Calculated properties

crystal; symmetry; functional; G [GPa]; Young modulus [GPa]
Na4Au3Al; R3m; r2SCAN; 5; 15
Cd2P4SiSn; I-4; r2SCAN; 36; 93